Calculated properties

crystal & symmetry & system & method & remark & result \\
\hline
MoVS4 & P-6m2 & - & MS2 & - & electronic density of states near the Fermi level (within about 0.4 eV) 0.172 states/eV per atom; near-E_F spin polarization -32.59 %; maximum site-projected spin moment 0.839 μB \\
3R-MoS2 & R3m & nanosheet, 4L & PBE+D3(BJ) & - & computed minimum direct band gap 1.544 eV \\
(110)-oriented cubic BN surface & - & 5.1 Å thick film & r2SCAN & - & surface energy 2.85 J m-2 \\
(110)-oriented B2 AuMg surface & Pm-3m & 4.6 Å thick film & LDA & doubtful: it includes the strain energy of another functional's geometry & surface energy 1.03 J m-2 \\
(11-20)-oriented Sn3Se2Te surface & P-3m1 & 4.4 Å thick film & revTPSS & - & computed minimum direct band gap 1.390 eV \\
PtPdSi & I-4m2 & - & PBEsol & - & computed E_gap 0.00 eV \\
AlBPN & Pmc21 & - & HSE06@PBE & - & computed E_gap 1.50 eV \\
NiSi2 & - & (111) film, about 9 Å thick & LDA & - & electronic density of states near the Fermi level (within about 0.2 eV) 0.330 states/eV per atom \\
TaNb3 & Fm-3m & - & MACE-MPA-0 (machine-learned potential) & - & highest Gamma-point phonon wavenumber of the calculated cell 200.3 cm-1; ΔE_mix vs. Im-3m Nb and Im-3m Ta 0.882 meV/atom \\
VSi2 & - & (0001) slab, approximately 8 Å thick, with Ta on the outermost V sites & PBEsol & - & electron work function 3.93 eV \\
(11-20)-oriented InGaAlAs3 surface & P3m1 & 6.2 Å thick film & PBE & - & electron affinity χ 4.66 eV \\
VCoNiSi3 & R3m & ruthenium-for-cobalt substitution, Ru doping level: 25% & LDA & - & computed occupied-unoccupied gap 0.000 eV \\